Formula; Symmetry; System; Functional; Remark; Electron mobility in the cell [cm²/(V s)]; μh in the photovoltaic cell [cm²/(V s)]
zinc selenogallate (ZnGa2Se4); P-42c; light: 520, lifetime: 1, gap: HSE06, bands: semilocal; AMSET (on r2SCAN's bands); -; 281.7; 31.1
MgZn2Se3; Imm2; light: 450, lifetime: 1, gap: G0W0, bands: semilocal; AMSET (on r2SCAN's bands); -; 296.2; 31.1
TaOI2Br; Cm; light: lamp, lifetime: 1, gap: HSE06, bands: semilocal; AMSET (on r2SCAN's bands); -; 0.7; 6.6
AsTeCl; R3m; light: 520, lifetime: 1, gap: HSE06, bands: semilocal; AMSET (on r2SCAN's bands); -; 121.9; 19.4
magnesium indium telluride (MgIn2Te4); I-4; light: 520, lifetime: 1, gap: HSE06, bands: semilocal; AMSET (on r2SCAN's bands); -; 241.7; 38.0
CuInSiSe4; I-4; light: 638, lifetime: 1, gap: HSE06, bands: semilocal, shift: -0.3; AMSET (on r2SCAN's bands); with an input set by hand; 234.8; 17.9
Al2Te5; C2/m; -; AMSET (on r2SCAN's bands); -; 47.0; 34.4
In3GaAl4As8; P-42m; light: sun, lifetime: 1, gap: HSE06, bands: semilocal; AMSET (on r2SCAN's bands); -; 1883.4; 184.4
Ca2AsI; R-3m; light: 450, lifetime: 1, gap: HSE06, bands: semilocal; AMSET (on r2SCAN's bands); -; 25.5; 7.0
AgZn2InTe4; I-4; light: sun, lifetime: 1, gap: HSE06, bands: semilocal; AMSET (on r2SCAN's bands); -; 1022.5; 91.6
LiCd2InTe4; I-4; -; AMSET (on r2SCAN's bands); -; 277.6; 35.6
Mg5Sn3Ge2P10; Pna21; -; AMSET (on r2SCAN's bands); -; 83.9; 112.0
Li2HgSnSe4; Pmn21; light: lamp, lifetime: 1, gap: HSE06, bands: semilocal; AMSET (on r2SCAN's bands); -; 105.3; 8.2
SbAs3Te6; P21/m; -; AMSET (on r2SCAN's bands); -; 153.7; 74.4
MgZn4Te5; R3m; light: 520, lifetime: 1, gap: HSE06, bands: semilocal; AMSET (on r2SCAN's bands); -; 550.3; 69.7
In3Te4Br; C2; light: sun, lifetime: 1, gap: HSE06, bands: semilocal; AMSET (on r2SCAN's bands); -; 132.8; 17.7
YZnAsO; P4/nmm; light: lamp, lifetime: 1, gap: HSE06, bands: semilocal; AMSET (on r2SCAN's bands); -; 15.3; 33.1
Pb5SnO8; P2/m; light: 450, lifetime: 1, gap: G0W0, bands: semilocal; AMSET (on r2SCAN's bands); -; 33.4; 6.2
InGa3N4; Cm; light: 520, lifetime: 1, gap: HSE06, bands: semilocal, shift: -0.2; AMSET (on r2SCAN's bands); with an input set by hand; 1913.4; 84.2
CdAlSiAs3; I-42d; light: lamp, lifetime: 1, gap: HSE06, bands: semilocal; AMSET (on r2SCAN's bands); -; 2160.9; 301.9
BaCu2S2; P21/c; -; AMSET (on r2SCAN's bands); -; 44.2; 10.3
β-PbO; Pbcm; light: 405, lifetime: 1, gap: HSE06, bands: semilocal, shift: -0.25; AMSET (on r2SCAN's bands); with an input set by hand; 71.8; 2.4
KCuS; Cmcm; light: 450, lifetime: 1, gap: HSE06, bands: semilocal; AMSET (on r2SCAN's bands); -; 25.4; 9.5
LiGa2AsSe2; I-4m2; light: 520, lifetime: 1, gap: HSE06, bands: semilocal; AMSET (on r2SCAN's bands); -; 461.3; 52.9
Rb5K4Pt2C4I5; C2; -; AMSET (on r2SCAN's bands); -; 11.6; 8.3
TlPb2SbO4; Pmn21; light: 405, lifetime: 1, gap: HSE06, bands: semilocal; AMSET (on r2SCAN's bands); -; 45.1; 2.0
Bi2Mg9Te6; I213; light: 520, lifetime: 1, gap: HSE06, bands: semilocal; AMSET (on r2SCAN's bands); -; 157.6; 5.1
Ga2SeS; R3m; light: 405, lifetime: 1, gap: HSE06, bands: semilocal; AMSET (on r2SCAN's bands); -; 130.1; 74.0
Mg2SnGeP4; I-4; light: 450, lifetime: 1, gap: HSE06, bands: semilocal; AMSET (on r2SCAN's bands); -; 172.9; 122.8
Ga5AlAs6; P63cm; light: sun, lifetime: 1, gap: HSE06, bands: semilocal; AMSET (on r2SCAN's bands); -; 3685.1; 229.6
CuGa3P2S2; P-4m2; light: 638, lifetime: 1, gap: HSE06, bands: semilocal; AMSET (on r2SCAN's bands); -; 745.9; 64.3
Ga4AlAs5; R3m; -; AMSET (on r2SCAN's bands); -; 5485.0; 332.4